DFT results

trigonal tellurium in P3121, trigonal / PBEsol / min. optical phonon freq. at Γ (imag. as negative): 80.28 1/cm